Calculated properties

compound & symmetry & system & functional & remark & ΔE$_{f}$ [eV] \\
\hline
Mg$_{3}$BN$_{3}$ & P4/mmm, tetragonal & neutral Mg vacancy (5-fold site), vs. pure elements, 56 atoms/cell & DFT-PBEsol & doubtful & 3.16 \\
CaTl$_{3}$ & Pm$\bar{3}$m, cubic & neutral Tl antisite on the Ca site, supercell size: 32 atoms, chemical potential limit: Ca-rich & DFT (LDA) & doubtful: it includes the strain energy of another functional's geometry & 1.93 \\
Na$_{2}$CdSnCl$_{6}$ & R3, rhombohedral & neutral Cl self-interstitial, vs. pure elements, 40 atoms/cell & DFT-PBEsol & - & 0.61 \\
MgHg5SeTe5 & P1 & neutral Hg vacancy (site 3 of 5), 36-atom cell, from the pure elements & PET-MAD-S 1.6 (machine-learned potential) & - & 1.46 \\
Cu2PdSiTe4 & I-42m & neutral Cu-on-Si antisite, 32-atom cell, from the pure elements & DFT-PBEsol & - & 0.42 \\
Ti$_{2}$NbMn$_{3}$ & P4/mmm, tetragonal & neutral Nb antisite on the Mn site (next to 8 Ti), vs. pure elements, 24 atoms/cell & SevenNet-l3i5 (machine-learned potential) & - & 1.38 \\
AgAuAl2O4 & P-6m2 & neutral Au vacancy, 32-atom cell, from the pure elements & optB88-vdW & doubtful: it includes the strain energy of another functional's geometry & 0.35 \\
BaAg2ZnF8 & P-1 & neutral F interstitial, 36-atom cell, from the pure elements & r2SCAN+rVV10 & doubtful: it includes the strain energy of another functional's geometry & -1.51 \\
LiZn$_{2}$GaO$_{4}$ & I$\bar{4}$2m, tetragonal & neutral Li antisite on the Zn site, vs. pure elements, 32 atoms/cell & PET-OMat-S (machine-learned potential) & - & 0.52 \\
Ta$_{3}$NbW$_{2}$Ru$_{2}$ & Pmm2, orthorhombic & neutral Ta antisite on the Ru site, vs. pure elements, 32 atoms/cell & PET-MAD-S 1.6 (machine-learned potential) & - & 0.86 \\
Hf$_{4}$GaAsN$_{2}$ & P$\bar{6}$m2, hexagonal & neutral Ga antisite on the Hf site (site 1 of 2), vs. pure elements, 32 atoms/cell & DFT-r2SCAN & - & 4.08 \\
CdZnGeO$_{4}$ & Cm, monoclinic & neutral F at an interstitial site, vs. pure elements, 28 atoms/cell & SevenNet-l3i5 (machine-learned potential) & - & -0.83 \\
Hf2S2SeTe & P1 & neutral Li interstitial, 24-atom cell, from the pure elements & r2SCAN+D3(BJ) & - & -1.58 \\
La$_{4}$IrPdTe$_{2}$ & P2/m, monoclinic & neutral C at an interstitial site, vs. pure elements, 32 atoms/cell & PET-OMat-S (machine-learned potential) & - & 1.71 \\
AsOF & Pna2$_{1}$, orthorhombic & neutral O vacancy, vs. pure elements, 24 atoms/cell & DFT (LDA) & doubtful: it includes the strain energy of another functional's geometry & 3.54 \\
Fe2Co3Pd3 & P-4m2 & neutral Fe-on-Pd antisite (next to 4 Co, 4 Fe and 4 Pd), 32-atom cell, from the pure elements & DFT-r2SCAN & - & 0.30 \\